Calculated properties

Crystal & Space group & Method & Average electron effective mass [m_0] \\
\hline
HgZnS2 & Pmn21 & HSE06 & 0.14 \\